We ran r²SCAN on Sc3OsC4 in Immm and found that its DOS(EF) is 0.29 per eV per atom.